Calculated properties

diamond cubic Si in Fd-3m, In_Si-B_Si pair, total spin moment of 0 μB in the 0 charge state and 1 μB in the -1 charge state | HISS (remark: the spin is unsure; such values missed their lab check) | vertical PL energy, conduction band electron captured by the defect at q = 0 0.74 eV | vertical optical ionization energy, electron to the conduction band, initial charge state -1 1.24 eV | vertical emission energy for radiative hole capture at charge state -1 0.18 eV | vertical photoionization energy for hole emission from charge state 0 0.68 eV
bare TiN(100), reaction MoO2Cl2 → MoO2Cl* + Cl* at a full inhibitor layer of butyltrihydroxysilane (bound by Si(nBu)(OH)3 → SiC4H11O3* + ½ H2; 5.6 per nm²), 1.78 nm² cell, gas at 10 Pa | transition-state theory on optB88-vdW//r²SCAN+rVV10 (remark: not checked against measurements; from a constrained structure, not a true saddle; its electronic state is in doubt; the final products' energy is unknown; with estimated vibrations) | log10 of the net rate per site in s⁻¹ at 250 °C, for this reaction in the absence of competing ones -53.4 | log10 of the net rate per site in s⁻¹ at 400 °C, for this reaction in the absence of competing ones -42.0 | log10 of the net rate per site in s⁻¹ at 550 °C, for this reaction in the absence of competing ones -34.7
gas-phase reaction Ge(OH) → Ge + OH | a collision-limit estimate on CCSD(T)//PBE0-D3(BJ) (remark: not checked against measurements) | log10 of the upper limit to the high-pressure-limit rate constant (s⁻¹) at 200 °C -29.0 | log10 of the upper limit to the high-pressure-limit rate constant (s⁻¹) at 300 °C -21.2 | log10 of the upper limit to the high-pressure-limit rate constant (s⁻¹) at 400 °C -15.8
clean (111)-oriented platinum surface, one impact of a neutral 14.3 eV Xe atom, incident angle 45° (0° = normal), undeflected path 1.61 Å from one Pt and 0.84 Å from a second, both in the topmost layer, sample at 0 K | r²SCAN molecular dynamics (remark: not checked against measurements; one trajectory, not a mean) | outgoing kinetic energy of the scattered xenon projectile 9.55 eV | fraction of incident energy retained by the reflected Xe 66.8 % | angle of reflection θ_r of Xe relative to the normal 61 deg | total scattering angle of reflected Xe with respect to the incident beam direction 74 deg
amorphous indium gallium zinc oxide with an atomic ratio of In:Ga:Zn = 1:1:4, O atom (bonded to 1 In and 3 Zn; 2.67 Å from the defect) (the higher in coupling of 2 such) at an O vacancy holding one H (charge -1; as H on metal; the missing O was bonded to 4 Zn; nearest metals Zn at 1.5 Å, Zn at 1.7 Å, In at 2.1 Å, Zn at 2.7 Å and Zn at 3.3 Å) | DFT-r2SCAN (remark: such values missed their lab check; a learned potential made the glass; it may ionize in a larger cell; metals trap two of the electrons, and in HSE06 such forms are almost never as stable as charge +1) | ¹⁷O C_Q 2.71 MHz | electric field gradient asymmetry parameter 0.03
ZrHfO4 in Pc, V_Zr center, total magnetic moment 1 μB for q = -3 and 0 μB for q = -4, metastable configuration at q = -4 | DFT-HSE06 (remark: one charge is never the lowest (negative U); the host also self-traps holes; such energies were too low in their lab check) | vertical emission energy for radiative hole capture at charge state -4 0.45 eV | vertical photoionization energy for hole emission from charge state -3 3.53 eV
the reaction CH2C(O)O* + O* → CHC(O)O* + OH* on Mo(321) | r²SCAN+rVV10//rev-vdW-DF2 (remark: the same calculation in rev-vdW-DF2 missed its lab check) | activation barrier with respect to the separately adsorbed reactants 1.31 eV
Ge-I, Sb_Ge-C_Ge pair, at the measured lattice, charge +1, atom: Sb with 1 C at 2.27 Å and 3 Ge at 2.67 Å, part of the defect | DFT-r2SCAN | ground-state Bader charge of Sb 0.33 e
Cu in Fm-3m, uniaxial tension along [111] superimposed on a constant hydrostatic pressure of 4 GPa, other stress components relaxed, stress and strain relative to the hydrostatic state | DFT-r2SCAN (remark: not checked against measurements; in r2SCAN an instability sets in before the peak) | ideal tensile strength σ_ideal at the first Cauchy stress maximum 27.7 GPa | nominal tensile strain at the stress maximum 22.5 %
monoclinic ZrO2 of space group P21/c doped with Y (6.25% of cation sites) and Sc (6.25% of cation sites), compensated by vacancies on 3.12% of O sites, no applied stress, one SQS realization with cell contents Zr28Y2Sc2O62 | DFT-HSE06 (remark: not checked against measurements) | mean electronic dielectric constant 4.37
W_5 cluster on the clean wurtzite ZnO(10-10) surface | r²SCAN+rVV10 (remark: this method missed its lab check; reactions weren't searched for, so a lower one may exist) | relative energy of the surface-bond-cleaving geometry versus the lowest-lying intact geometry -1.84 eV
low-density a-InGaZnO4 (ρ = 5.24 g/cm³), O atom (bonded to 2 In and 1 Ga; 3.60 Å from the defect) at an O vacancy holding one H (charge +1; as H on metal; the missing O was bonded to 2 In and 2 Zn; nearest metals In at 2.2 Å, Zn at 2.3 Å, Zn at 3.2 Å, In at 3.3 Å and Ga at 3.5 Å) | DFT-r2SCAN (remark: not checked against measurements; a learned potential made the glass; includes a lasting rearrangement of the glass; without the cell's charged background, about 0.2 eV higher per unit of positive charge; with the core hole its sign may differ) | initial-state O 1s core-level shift (CLS) from the mean O binding energy in the defect-free film -0.11 eV | defect-induced initial-state shift in the O 1s binding energy of the same atom -0.13 eV
BBr⁻ formation by electron attachment to gas-phase BOBr with loss of a neutral oxygen atom | PBE0-D3(BJ)//ωB97X-D3(BJ) (remark: not checked against measurements) | thermodynamic threshold (T = 0 K) 7.96 eV
the reaction Pt(CH2)(CH3)(CO)2* → Pt(CH3)(CO)2* + CH2* on Si-terminated PtSi(011) (axes b < a < c) | rev-vdW-DF2 | stretched Pt-C bond length in the TS geometry (bond breaking) 3.37 Å | modulus of the imaginary harmonic frequency of the transition structure on a rigid slab 106 cm⁻¹ | total net Bader charge of the adsorbed species in the TS geometry -0.96 e | ZPE correction to E_a,fwd -0.05 eV
oxygen vacancy near the a-Al2O3/a-In3GaZn2O8 interface, 6.6 Å into the amorphous In3GaZn2O8 from interface 2, total charge 0, reaction: the O vacancy + H2 → 2 H on its cations | r²SCAN+rVV10 (remark: one path at one site in one model; the H2 is bound to the site; an end point may not be fully relaxed; more than one step, with one saddle converged; not checked against measurements) | E_TS − E(site⁰) − E(H2, gas) 1.55 eV
TaC in Fm-3m, randomly placed Cl atoms on C sites, concentration 6% on the carbon sublattice, 2.9 per 100 sites overall, frozen ions, orientationally averaged | LDA + Kubo-Greenwood on PBEsol geometries (remark: not checked against measurements) | residual electrical resistivity 43.2 μΩ·cm | residual resistivity per unit defect concentration 15 μΩ cm per % of sites
water-solvated [Zn(CH2N5)2(H2O)4] complex, octahedral, singlet, ligand bound by 2 ring N; ligand, in any protonation state: 5-aminotetrazolate | ωB97M-V/SMD//B3LYP-D4 with no outer waters | intrinsic atomic orbital partial charge on zinc 1.54 e | mean intrinsic atomic orbital charge per 5-aminotetrazolate ligand -0.81 e | average net charge per water ligand from IAO population analysis 0.02 e | maximum hydrogen IAO charge 0.427 e
β-Si3N4 in P63/m, Fe on Si's site, net spin 5 μB at charge -1 and 4 μB at charge -2 | DFT-HSE06 | configuration coordinate displacement ΔQ for the -1/-2 transition 0.74 amu^½ Å | ΔR_max between charge states -1 and -2 0.07 Å
the reaction cyclo[CCCH(O)CHCHCH]* → CHCHCHCCCHO* on Rh(211) | optB88-vdW//rev-vdW-DF2 (remark: the same calculation in rev-vdW-DF2 missed its lab check) | activation energy (E_a) relative to the adsorbed reactant state 0.85 eV
the gas-phase dissociation BCl(OiPr)⁺ → BCl⁺ + OiPr | ωB97M-V//ωB97X-D3(BJ) (remark: not checked against measurements) | energy of dissociation at 0 K 7.91 eV
bare W(110), reaction Ru(tmm)(CO)3 → C7H5O3Ru* + H* (by C-H scission; Ru(tmm)(CO)3 = tricarbonyl(trimethylenemethane)ruthenium) at a full inhibitor layer of aniline (bound by aniline → C6H6N* + ½ H2; 2.0 per nm²), 1.48 nm² cell | r²SCAN+rVV10 (remark: not checked against measurements) | energy of the transition state with respect to the separated reactants -1.34 eV | E_a from the adsorbed state 3.63 eV | TS energy on the inhibited surface relative to that on the uninhibited surface, each at its best site 4.44 eV
N at the Σ7 (0001) twist grain boundary in hcp Ru, one solute atom per 1.33 nm² | DFT-PBEsol (remark: only its sign in r2SCAN was checked against measurements) | Rice-Wang ΔW_sep per solute, most favorable free-surface site on either side of the fracture (< 0 embrittling) -1.52 eV
amorphous indium gallium zinc oxide with an atomic ratio of In:Ga:Zn = 5:1:3, Zn atom (bonded to 3 O and 1 H; to 4 O without the defect; 1.77 Å from the defect) at an O vacancy holding one H (charge +1; as H on metal; the missing O was bonded to 1 Ga and 2 Zn; nearest metals Ga at 1.9 Å, Zn at 2.0 Å, Zn at 2.3 Å, In at 3.0 Å and Ga at 3.4 Å) | HSE06 on r²SCAN geometries (remark: such values missed their lab check; a learned potential made the glass; the sign means little, as η is near 1) | ⁶⁷Zn NQCC (C_Q) 18.6 MHz
the fcc Cu(111) / 4 atomic planes of CsCl-type RuAl(110) / fcc Cu(111) junction, listed from the bottom up, matched at 18:8:18 surface cells, strained by up to 1.6%, close-packed rows parallel, the two leads aligned | LDA + Landauer transport (remark: the same calculation in r2SCAN missed its lab check on sharp joins of pure metals; an idealized interface; its magnetic state is unsure) | spin-up specific resistance 3.41 fΩ m² | spin-down specific resistance 3.41 fΩ m²